Calculated properties

We ran DFT (r2SCAN) on a nearest-neighbor H(i)–N(C) pair in carbon (space group Fd-3m) (charge +1, C3v symmetry, atom: the defect's H, with 1 N and 1 C as neighbours) and found that its N-H-C angle is 180 deg.